Calculated properties

With DFT-r2SCAN, we obtain for the (013) surface of Pd4GeSb (Pnma) a surface energy of 1.01 J m-2.